DFT results

At the HSE level, a neutral Ti monovacancy (site 2 of 2) in Ti3Ta3Si4 (titanium tantalum silicide) (C2) (supercell of 30 atoms) shows a DOS within ~0.4 eV of E_F of 0.344 states/eV per atom. According to HSE, neutral antisite Se on the Pd sublattice (site 2 of 2) in PtPd3Se8 (platinum palladium selenide) (C2/m) (supercell of 36 atoms) has a DOS within ~0.4 eV of E_F of 0.236 states/eV per atom.